First-principles data

Task: estimate the rev-vdW-DF2 result for the surface reaction HCN_ads → CH_ads + N_ads on single-crystal Rh(111) (remark: this method missed its lab check).
Answer: activation energy from the adsorbed reactant 0.85 eV and transition-state energy relative to the gas-phase reactant -0.68 eV

Q: What does r²SCAN+rVV10//rev-vdW-DF2 give for SiN_ads → N_ads + Si_ads on Al$_{3}$Ti(110), Al-terminated (remark: the same calculation in rev-vdW-DF2 missed its lab check)?
A: The activation energy from the adsorbed reactant is 0.54 eV.